Crystal	System	Functional	Remark	Result
aqueous-phase silicon–nitrogen bond scission by HF2⁻ in silicon oxynitride modeled as the Si(NHSiH3)(OSiH3)(OH)-NHSiH3 cluster	associative attack at 1 molar etchant, with 3 more water molecules included explicitly	ωB97M-V/C-PCM//B3LYP-D4	this method missed its lab check	Gibbs free energy of the reactant complex relative to the separated reactants at 25 °C 20.5 kJ/mol; first transition-state free energy referenced to the reactants at infinite separation (silicon–fluorine bond formation, 25 °C) 49.2 kJ/mol; ΔG(INT1, adduct) at 25 °C relative to separated reactants 29.4 kJ/mol; Gibbs free energy of TS2 (2 H transfers) relative to the separated reactants at 25 °C 50.3 kJ/mol; ΔG of the second intermediate vs. separated reactants (adduct, 25 °C) 13.4 kJ/mol; G(INT3, adduct) − G(separated reactants) at 25 °C 14.4 kJ/mol
HF2⁻-induced Si–Si cleavage of SiH2(OH)-SiH2SiH3 in water (cluster model for Si)	associative attack at 1 molar etchant, with 3 more water molecules included explicitly	LC-ωPBE-D3(BJ)/SMD//B3LYP-D4	this method missed its lab check	Gibbs free energy of the reactant complex relative to the separated reactants at 25 °C 22.5 kJ/mol; first transition-state free energy referenced to the reactants at infinite separation (silicon–fluorine bond formation, 25 °C) 54.6 kJ/mol; ΔG(INT1, adduct) at 25 °C relative to separated reactants 35.5 kJ/mol; G(TS2) − G(separated reactants) for the Si–Si bond-breaking step at 25 °C 77.1 kJ/mol; ΔG(IM2) relative to isolated reactants (bond cleaved, new group on central atom, T = 25 °C) 63.6 kJ/mol; TS3 Gibbs energy vs. free reactants (2 H transfers, 25 °C) 65.9 kJ/mol
Ge-O bond breaking by HF(aq) in GeO2 modeled as a Ge(OH)3-OGeH3 cluster	associative attack at 1 molar etchant, with 3 more water molecules included explicitly	r2SCAN-D4/SMD//B3LYP-D4	this method missed its lab check	Gibbs free energy of the reactant complex relative to the separated reactants at 25 °C 10.9 kJ/mol; Gibbs free energy of the first transition state (Ge-F bond formation and 2 H transfers) relative to the separated reactants at 25 °C 33.1 kJ/mol; ΔG(INT1, adduct) at 25 °C relative to separated reactants 7.9 kJ/mol; ΔG of the second intermediate vs. separated reactants (adduct, 25 °C) 3.8 kJ/mol; Gibbs free energy change from the isolated reactants to transition state 3 (germanium–oxygen bond scission) at 25 °C 22.6 kJ/mol; relative free energy of the product complex (PC) at 25 °C, with the sum of the isolated reactants set to zero 14.8 kJ/mol
aqueous oxidation of the Si-Si bond of SiH2(OH)-SiH2PH2 (a cluster model of phosphorus-doped silicon) by peracetic acid	3 more waters included explicitly, 1 mol dm⁻³ etchant, oxidation proceeds stepwise	r2SCAN-D4/SMD//B3LYP-D4	this method missed its lab check	Gibbs free energy of the reactant complex relative to the separated reactants at 25 °C 14.3 kJ/mol; G(adduct intermediate) − G(separated reactants) at 25 °C 54.6 kJ/mol; Gibbs free energy change from the free reactants to the second transition state (Si–O bond forms as the Si–Si and O–O bonds break) at 25 °C 44.6 kJ/mol; relative free energy of the product complex (PC) at 25 °C, with the sum of the isolated reactants set to zero -510.0 kJ/mol
aqueous cleavage of the Al-N bond of [Al(OH)3-NH2]⁻ (a cluster model of AlN in an alkali) by HF with H3O⁺	3 extra explicit H2O, [preassociated etchant] = 1 M, via initial coordination of the entering group to the metal	r2SCAN-D4/SMD//B3LYP-D4	this method missed its lab check; includes the metal's uptake of water; the metal may hold too few waters	Gibbs free energy of the reactant complex relative to the separated reactants at 25 °C -135.5 kJ/mol; Gibbs free energy of the first transition state (Al-F bond formation and 3 H transfers) relative to the separated reactants at 25 °C -115.4 kJ/mol; Gibbs free energy change from the separated reactants to the bond-intact intermediate bearing a new non-water ligand on the metal center at 25 °C -173.5 kJ/mol; G_rel(TS2) at 25 °C (Al–N bond rupture, isolated reactants = 0) -145.0 kJ/mol; relative free energy of the product complex (PC) at 25 °C, with the sum of the isolated reactants set to zero -186.8 kJ/mol
HF2⁻-induced Si–Si cleavage of Si(SiH3)3-SiH3 in water (cluster model for Si)	associative attack at 1 molar etchant, with 3 more water molecules included explicitly	ωB97M-V/SMD//B3LYP-D4	this method missed its lab check	Gibbs free energy of the reactant complex relative to the separated reactants at 25 °C 30.9 kJ/mol; Gibbs free energy of the first transition state (Si-F bond formation and 2 H transfers) relative to the separated reactants at 25 °C 73.8 kJ/mol; G(adduct intermediate) − G(separated reactants) at 25 °C 70.9 kJ/mol; Gibbs free energy of TS2 (Si–Si cleavage and H transfer) relative to the separated reactants at 25 °C 129.9 kJ/mol; relative free energy of the product complex (PC) at 25 °C, with the sum of the isolated reactants set to zero -34.6 kJ/mol
aqueous cleavage of the Sn-O bond of Sn(OH)3-OIn(OH)2(H2O) (a cluster model of an oxide of In, Ga, Zn or Sn, such as IGZO or ITO) by HF	3 added explicit waters, c(etchant) = 1 mol/L, via initial addition of the new group to the metal	r2SCAN-D4/SMD//B3LYP-D4	this method missed its lab check; includes the metal's uptake of water; the metal may hold too few waters; forms with a further bridge, which can be much lower, were left out	Gibbs free energy of the reactant complex relative to the separated reactants at 25 °C -91.9 kJ/mol; first transition-state free energy referenced to the reactants at infinite separation (tin–fluorine bond formation, 25 °C) -75.2 kJ/mol; Gibbs free energy change from the separated reactants to the bond-intact intermediate bearing a new non-water ligand on the metal center at 25 °C -134.2 kJ/mol; G_rel(TS2) at 25 °C (Sn–O bond rupture, isolated reactants = 0) -81.4 kJ/mol; relative free energy of the product complex (PC) at 25 °C, with the sum of the isolated reactants set to zero -85.5 kJ/mol
oxidation of the Si-Ge bond in the SiGe cluster model SiH(SiH3)2-GeH3 by aqueous peracetic acid	single-step oxidation in 1 M etchant, 3 extra water molecules treated explicitly	PBE0-D3(BJ)/SMD//B3LYP-D4	this method missed its lab check	Gibbs free energy of the reactant complex relative to the separated reactants at 25 °C 20.7 kJ/mol; Gibbs energy of the transition state relative to the separated reactants (Si-O forms, Ge-O forms, Si-Ge breaks, O-O breaks and 2 H transfers, 25 °C) 114.1 kJ/mol; relative free energy of the product complex (PC) at 25 °C, with the sum of the isolated reactants set to zero -370.3 kJ/mol
cleavage of the Si–N bond of the silicon nitride cluster model Si(NH2)3-NHSiF3 by HF in aqueous solution	associative attack at 1 molar etchant, with 3 more water molecules included explicitly	r2SCAN-D4/SMD//B3LYP-D4	this method missed its lab check	Gibbs free energy of the reactant complex relative to the separated reactants at 25 °C -0.2 kJ/mol; first transition-state free energy referenced to the reactants at infinite separation (silicon–fluorine bond formation, 25 °C) 14.3 kJ/mol; ΔG(INT1, adduct) at 25 °C relative to separated reactants -59.6 kJ/mol; ΔG of the second intermediate vs. separated reactants (adduct, 25 °C) -28.1 kJ/mol; ΔG(TS3) vs. separated reactants (Si–O formation, H transfer, 25 °C) 21.5 kJ/mol; G(INT3, adduct) − G(separated reactants) at 25 °C -67.8 kJ/mol
the aqueous oxidation of the Ge-H bond of GeH(GeH3)2-H (a cluster model of germanium) by H2O2 with H3O⁺	3 further explicit waters, etchant at 1 mol/L, its parts already together, one-step oxidation	ωB97M-V/C-PCM//B3LYP-D4	this method missed its lab check	Gibbs free energy of the reactant complex relative to the separated reactants at 25 °C 44.3 kJ/mol; Gibbs energy of the transition state relative to the separated reactants (Ge-O forms, H-O forms, Ge-H breaks, O-O breaks and H transfer, 25 °C) 133.6 kJ/mol; relative free energy of the product complex (PC) at 25 °C, with the sum of the isolated reactants set to zero -345.1 kJ/mol
Ge–H bond breaking by F⁻ attack on GeH(SiH3)F-H in water (cluster model for SiGe)	associative attack at 1 molar etchant, with 3 more water molecules included explicitly	r2SCAN-D4/SMD//B3LYP-D4	this method missed its lab check	Gibbs free energy of the reactant complex relative to the separated reactants at 25 °C 31.6 kJ/mol; Gibbs free energy of the first transition state (Ge-O bond formation and 2 H transfers) relative to the separated reactants at 25 °C 48.5 kJ/mol; G(adduct intermediate) − G(separated reactants) at 25 °C 31.3 kJ/mol; Gibbs energy of the second transition state relative to the separated reactants (Ge-F forms, Ge-H breaks and 2 H transfers, 25 °C) 119.2 kJ/mol; relative free energy of the product complex (PC) at 25 °C, with the sum of the isolated reactants set to zero -11.5 kJ/mol
aqueous cleavage of the Si-O bond of SiF3-OB(OH)3⁻ (a cluster model of borosilicate glass) by acid hydrolysis with H3O⁺	associative attack at 1 molar etchant, with 3 more water molecules included explicitly	PBE0-D3(BJ)/SMD//B3LYP-D4	this method missed its lab check	Gibbs free energy of the reactant complex relative to the separated reactants at 25 °C -9.6 kJ/mol; first transition-state free energy referenced to the reactants at infinite separation (silicon–oxygen bond formation, 25 °C) 14.4 kJ/mol; ΔG(INT1, adduct) at 25 °C relative to separated reactants 7.3 kJ/mol; Gibbs free energy change from the isolated reactants to the second transition state (hydrogen transfer) at 25 °C 18.7 kJ/mol; ΔG of the second intermediate vs. separated reactants (adduct, 25 °C) 7.6 kJ/mol; G_rel of the 3rd TS (H transfer, T = 25 °C, zero at separated reactants) 11.2 kJ/mol
aqueous cleavage of the Si-As bond of SiH2(OH)-AsH2 (a cluster model of arsenic-doped silicon) by water	in neat water with 3 additional explicit waters, direct route without adduct formation	ωB97M-V/C-PCM//B3LYP-D4	this method missed its lab check	Gibbs free energy of the reactant complex relative to the separated reactants at 25 °C 16.3 kJ/mol; ΔG_TS1 vs. isolated reactants (Si-O forms, Si-As breaks, H transfer, 25 °C) 76.5 kJ/mol; Gibbs free energy of the intermediate (bond cleaved, new group on the central atom) relative to the separated reactants at 25 °C 50.1 kJ/mol; relative free energy of the product complex (PC) at 25 °C, with the sum of the isolated reactants set to zero -52.4 kJ/mol
the aqueous cleavage of the Si-O bond of Si(OH)2F-OSiH3 (a cluster model of SiO2) by H2F3⁻	3 further explicit waters, etchant at 1 mol/L, associative path	LC-ωPBE-D3(BJ)/SMD//B3LYP-D4	this method missed its lab check	Gibbs free energy of the reactant complex relative to the separated reactants at 25 °C 14.2 kJ/mol; first transition-state free energy referenced to the reactants at infinite separation (silicon–fluorine bond formation, 25 °C) 41.1 kJ/mol; G(adduct intermediate) − G(separated reactants) at 25 °C 12.1 kJ/mol; G(TS2) − ΣG(isolated reactants) for Si–O bond breaking with 2 H transfers at 25 °C 38.7 kJ/mol; relative free energy of the product complex (PC) at 25 °C, with the sum of the isolated reactants set to zero 15.9 kJ/mol
wet-etch step in which aqueous HF cleaves the Si-H bond of SiGe (modeled as the cluster Si(GeH3)(OH)2-H)	associative attack at 1 molar etchant, with 3 more water molecules included explicitly	ωB97M-V/SMD//B3LYP-D4	this method missed its lab check	Gibbs free energy of the reactant complex relative to the separated reactants at 25 °C 19.5 kJ/mol; Gibbs free energy of the first transition state (Si-F bond formation and 2 H transfers) relative to the separated reactants at 25 °C 50.7 kJ/mol; G(adduct intermediate) − G(separated reactants) at 25 °C 46.5 kJ/mol; G(TS2) − G(separated reactants) for the Si–H bond-breaking and H-transfer step at 25 °C 68.7 kJ/mol; relative free energy of the product complex (PC) at 25 °C, with the sum of the isolated reactants set to zero -91.3 kJ/mol
Si-Ge bond breaking by HF(aq) in SiGe modeled as a SiH2F-GeH3 cluster	associative attack at 1 molar etchant, with 3 more water molecules included explicitly	r2SCAN-D4/SMD//B3LYP-D4	this method missed its lab check	Gibbs free energy of the reactant complex relative to the separated reactants at 25 °C 23.3 kJ/mol; relative Gibbs energy of TS1 (Si-F bond forming and H transfer, 25 °C, separated reactants taken as zero) 26.9 kJ/mol; ΔG(INT1, adduct) at 25 °C relative to separated reactants 25.9 kJ/mol; G_rel(TS2) at 25 °C (Si–Ge bond rupture, isolated reactants = 0) 64.3 kJ/mol; ΔG(IM2) relative to isolated reactants (bond cleaved, new group on central atom, T = 25 °C) 48.4 kJ/mol; TS3 Gibbs energy vs. free reactants (2 H transfers, 25 °C) 52.4 kJ/mol
the aqueous cleavage of the Si-O bond of Si(CH2CH2CF3)(OH)2-OSiH3 (a cluster model of a low-k film or a silane's monolayer) by F⁻	3 further explicit waters, etchant at 1 mol/L, associative path	ωB97M-V/SMD//B3LYP-D4	this method missed its lab check	Gibbs free energy of the reactant complex relative to the separated reactants at 25 °C 20.4 kJ/mol; first transition-state free energy referenced to the reactants at infinite separation (silicon–fluorine bond formation, 25 °C) 44.4 kJ/mol; G(adduct intermediate) − G(separated reactants) at 25 °C 39.1 kJ/mol; G_rel(TS2) at 25 °C (Si–O bond rupture, isolated reactants = 0) 64.1 kJ/mol; relative free energy of the product complex (PC) at 25 °C, with the sum of the isolated reactants set to zero 40.4 kJ/mol
oxidative attack of aqueous H2O2, together with HCl, on the Si–Ge bond of the SiGe model cluster Si(GeH3)(OH)2-GeH3	3 more explicit waters, c(etchant) = 1 mol/L, etchant preassembled, oxidation in multiple steps	ωB97M-V/SMD//B3LYP-D4	this method missed its lab check	Gibbs free energy of the reactant complex relative to the separated reactants at 25 °C 11.2 kJ/mol; relative Gibbs energy of TS1 (Si-O bond forming and H transfer, 25 °C, separated reactants taken as zero) 55.8 kJ/mol; G(adduct intermediate) − G(separated reactants) at 25 °C 48.6 kJ/mol; ΔG(TS2) vs. separated reactants (Ge–O forming, Si–Ge and O–O breaking, H transfer, 25 °C) 95.3 kJ/mol; relative free energy of the product complex (PC) at 25 °C, with the sum of the isolated reactants set to zero -469.5 kJ/mol
the aqueous cleavage of the Ga-Sb bond of Ga(OH)2(H2O)-SbH2 (a cluster model of GaSb) by OH⁻	3 further explicit waters, etchant at 1 mol/L, hydrolysis	ωB97M-V/C-PCM//B3LYP-D4	this method missed its lab check; includes the metal's uptake of water; the metal may hold too few waters	Gibbs free energy of the reactant complex relative to the separated reactants at 25 °C -69.5 kJ/mol; Gibbs energy at 25 °C of transition state 1 (Ga–O formation with Ga–Sb scission) with respect to the infinitely separated reactants 2.2 kJ/mol; Gibbs energy of the intermediate relative to the separated reactants (with the bond broken and no new group other than water on the metal, 25 °C) -8.9 kJ/mol; Gibbs free energy change from the isolated reactants to the second transition state (hydrogen transfer) at 25 °C 5.4 kJ/mol; relative free energy of the product complex (PC) at 25 °C, with the sum of the isolated reactants set to zero -49.9 kJ/mol
water-induced Ge–Sn bond scission in aqueous GeH3-SnH3 (a molecular model of GeSn)	in neat water with 3 additional explicit waters, direct route without adduct formation	DLPNO-CCSD(T)/CBS//B3LYP-D4 plus ωB97M-V/SMD solvation	this method missed its lab check	Gibbs free energy of the reactant complex relative to the separated reactants at 25 °C 22.5 kJ/mol; Gibbs free energy of the intermediate (bond cleaved, new group on the central atom) relative to the separated reactants at 25 °C 145.1 kJ/mol; Gibbs free energy change from the isolated reactants to the second transition state (hydrogen transfer) at 25 °C 148.9 kJ/mol; relative free energy of the product complex (PC) at 25 °C, with the sum of the isolated reactants set to zero 56.9 kJ/mol
aqueous cleavage of the B-O bond of [B(OH)3-OSiH3]⁻ (a cluster model of borosilicate glass) by water	3 further explicit waters, in pure water, dissociative path	DLPNO-CCSD(T)/CBS//B3LYP-D4 plus ωB97M-V/SMD solvation	this method missed its lab check	Gibbs free energy of the reactant complex relative to the separated reactants at 25 °C 6.5 kJ/mol; Gibbs energy of the first transition state relative to the separated reactants (B-O breaks, 25 °C) 44.4 kJ/mol; G(intermediate) − G(separated reactants) at 25 °C (bond cleaved, no new bond in its place) 8.9 kJ/mol; ΔG(separated reactants → transition state 2) for forming the B–O bond at 25 °C 45.2 kJ/mol; relative free energy of the product complex (PC) at 25 °C, with the sum of the isolated reactants set to zero 17.5 kJ/mol
the aqueous cleavage of the Ge-H bond of GeH(SiH3)2-H (a cluster model of SiGe) by water	3 further explicit waters, in pure water, direct path with no adduct	ωB97M-V/SMD//B3LYP-D4	this method missed its lab check	Gibbs free energy of the reactant complex relative to the separated reactants at 25 °C 21.3 kJ/mol; relative Gibbs free energy of the TS for Ge–O formation, Ge–H cleavage and 4 H transfers at 25 °C (separated reactants = 0) 188.1 kJ/mol; relative free energy of the product complex (PC) at 25 °C, with the sum of the isolated reactants set to zero 29.0 kJ/mol
aqueous reaction in which F⁻ breaks the Ge-Ge bond of the Ge model cluster GeH(OH)2-GeH3	associative attack at 1 molar etchant, with 3 more water molecules included explicitly	ωB97M-V/C-PCM//B3LYP-D4	this method missed its lab check	Gibbs free energy of the reactant complex relative to the separated reactants at 25 °C 20.6 kJ/mol; ΔG(INT1, adduct) at 25 °C relative to separated reactants 28.8 kJ/mol; G(TS2) − G(separated reactants) for the Ge–Ge bond-breaking step at 25 °C 93.3 kJ/mol; ΔG(IM2) relative to isolated reactants (bond cleaved, new group on central atom, T = 25 °C) 91.9 kJ/mol; Gibbs free energy of TS3 (Ge-O bond formation) relative to the separated reactants at 25 °C 94.2 kJ/mol; ΔG(INT3) vs. separated reactants (bond broken, new group on the center, 25 °C) 84.9 kJ/mol
splitting of SiH2(OH)-Si(SiH3)2GeH3 (a cluster standing in for SiGe) at its Si-Si bond by HF in water	associative attack at 1 molar etchant, with 3 more water molecules included explicitly	ωB97M-V/SMD//B3LYP-D4	this method missed its lab check	Gibbs free energy of the reactant complex relative to the separated reactants at 25 °C 22.7 kJ/mol; Gibbs free energy of the first transition state (Si-F bond formation and 2 H transfers) relative to the separated reactants at 25 °C 53.6 kJ/mol; ΔG(INT1, adduct) at 25 °C relative to separated reactants 49.0 kJ/mol; G(TS2) − G(separated reactants) for the Si–Si bond-breaking step at 25 °C 53.3 kJ/mol; ΔG(IM2) relative to isolated reactants (bond cleaved, new group on central atom, T = 25 °C) 42.7 kJ/mol; relative free energy of the product complex (PC) at 25 °C, with the sum of the isolated reactants set to zero -83.3 kJ/mol
aqueous oxidation of the Si-Si bond of SiH3-SiH3 (a cluster model of silicon) by H2O2 with F⁻	3 more explicit waters, c(etchant) = 1 mol/L, etchant preassembled, oxidation in multiple steps	ωB97M-V/SMD//B3LYP-D4	this method missed its lab check	Gibbs free energy of the reactant complex relative to the separated reactants at 25 °C 23.1 kJ/mol; Gibbs free energy of the first transition state (Si-O bond formation and 2 H transfers) relative to the separated reactants at 25 °C 71.6 kJ/mol; G(adduct intermediate) − G(separated reactants) at 25 °C 69.0 kJ/mol; Gibbs free energy of TS2 (Si–O formation, Si–Si and O–O cleavage, H transfer) relative to the separated reactants at 25 °C 101.5 kJ/mol; relative free energy of the product complex (PC) at 25 °C, with the sum of the isolated reactants set to zero -489.1 kJ/mol
aqueous cleavage of the Zn-O bond of Zn(OH)(H2O)2-OGa(OH)2(H2O) (a cluster model of an oxide of In, Ga, Zn or Sn, such as IGZO or ITO) by acid hydrolysis with H3O⁺	with 3 extra water molecules treated explicitly, 1 mol L⁻¹ etchant, via hydrolysis	ωB97M-V/C-PCM//B3LYP-D4	this method missed its lab check; includes the metal's uptake of water; the metal may hold too few waters; forms with a further bridge, which can be much lower, were left out	Gibbs free energy of the reactant complex relative to the separated reactants at 25 °C -68.3 kJ/mol; ΔGTS relative to the free reactants for Zn–O bond scission at 25 °C -44.6 kJ/mol; relative free energy of the product complex (PC) at 25 °C, with the sum of the isolated reactants set to zero -49.6 kJ/mol
the aqueous cleavage of the Si-O bond of Si(OH)F2-OSiH3 (a cluster model of SiO2) by HF2⁻	4 further explicit waters, etchant at 1 mol/L, associative path	r2SCAN-D4/SMD//B3LYP-D4	this method missed its lab check	Gibbs free energy of the reactant complex relative to the separated reactants at 25 °C 9.8 kJ/mol; Gibbs free energy of the first transition state (Si-F bond formation and 2 H transfers) relative to the separated reactants at 25 °C 14.0 kJ/mol; ΔG(INT1, adduct) at 25 °C relative to separated reactants -11.7 kJ/mol; relative Gibbs energy of TS2 (Si-F formation and H transfer, 25 °C, separated reactants = 0) 15.4 kJ/mol; ΔG of the second intermediate vs. separated reactants (adduct, 25 °C) -3.2 kJ/mol; G(INT3, adduct) − G(separated reactants) at 25 °C -7.3 kJ/mol
the aqueous oxidation of the Si-Si bond of SiH2(OH)-SiH2F (a cluster model of silicon) by HO2⁻	3 further explicit waters, etchant at 1 mol/L, multistep oxidation	DLPNO-CCSD(T)/CBS//B3LYP-D4 plus ωB97M-V/SMD solvation	this method missed its lab check	Gibbs free energy of the reactant complex relative to the separated reactants at 25 °C -16.0 kJ/mol; Gibbs free energy of the first transition state (Si-O bond formation and 2 H transfers) relative to the separated reactants at 25 °C 13.4 kJ/mol; Gibbs free energy of the intermediate (bond intact) relative to the separated reactants at 25 °C -30.3 kJ/mol; Gibbs free energy of TS2 (Si–O bond formation, Si–Si and O–O bond cleavage, 3 H transfers) relative to the separated reactants at 25 °C -14.0 kJ/mol; relative free energy of the product complex (PC) at 25 °C, with the sum of the isolated reactants set to zero -604.2 kJ/mol
Si-Si bond oxidation by H2O2 in water (silicon cluster model SiH2(OH)-SiH3)	3 more waters included explicitly, 1 mol dm⁻³ etchant, oxidation proceeds stepwise	LC-ωPBE-D3(BJ)/SMD//B3LYP-D4	this method missed its lab check	Gibbs free energy of the reactant complex relative to the separated reactants at 25 °C 24.9 kJ/mol; Gibbs free energy of the first transition state (Si-O bond formation and 2 H transfers) relative to the separated reactants at 25 °C 75.1 kJ/mol; ΔG(INT1, adduct) at 25 °C relative to separated reactants 76.6 kJ/mol; Gibbs free energy of TS2 (2 H transfers) relative to the separated reactants at 25 °C 74.1 kJ/mol; ΔG of the second intermediate vs. separated reactants (adduct, 25 °C) 40.2 kJ/mol; Gibbs energy of the third transition state relative to the separated reactants (Si-O forms, Si-Si breaks, O-O breaks and H transfer, 25 °C) 109.3 kJ/mol
water-induced Si–Ge bond scission in aqueous Si(SiH3)2(OH)-GeH3 (a molecular model of SiGe)	in neat water with 3 additional explicit waters, direct route without adduct formation	r2SCAN-D4/SMD//B3LYP-D4	this method missed its lab check	Gibbs free energy of the reactant complex relative to the separated reactants at 25 °C 7.2 kJ/mol; Gibbs free energy of the intermediate (bond cleaved, new group on the central atom) relative to the separated reactants at 25 °C 65.7 kJ/mol; relative free energy of the product complex (PC) at 25 °C, with the sum of the isolated reactants set to zero -56.8 kJ/mol
aqueous cleavage of the Si-O bond of Si(CH3)2(CH2OC(O)(C(CH3)(=CH2)))-OCH2CH3 by OH⁻	associative attack at 1 molar etchant, with 3 more water molecules included explicitly	ωB97M-V/C-PCM//B3LYP-D4	this method missed its lab check	Gibbs free energy of the reactant complex relative to the separated reactants at 25 °C 35.7 kJ/mol; relative Gibbs energy of TS1 (Si-O bond forming and H transfer, 25 °C, separated reactants taken as zero) 59.1 kJ/mol; G(adduct intermediate) − G(separated reactants) at 25 °C 44.5 kJ/mol; G_rel(TS2) at 25 °C (Si–O bond rupture, isolated reactants = 0) 58.4 kJ/mol; relative free energy of the product complex (PC) at 25 °C, with the sum of the isolated reactants set to zero -5.1 kJ/mol
Si-Br cleavage by H2O(l) in SiH3-Br	extra explicit H2O: 3, medium: pure water, mechanism: associative	PBE0-D3(BJ)/SMD//B3LYP-D4	this method missed its lab check	Gibbs free energy of the reactant complex relative to the separated reactants at 25 °C 19.8 kJ/mol; G(adduct intermediate) − G(separated reactants) at 25 °C 4.5 kJ/mol; ΔG(separated reactants → TS2) for Si–Br bond cleavage with transfer of hydrogen at 25 °C 10.2 kJ/mol; relative free energy of the product complex (PC) at 25 °C, with the sum of the isolated reactants set to zero -25.6 kJ/mol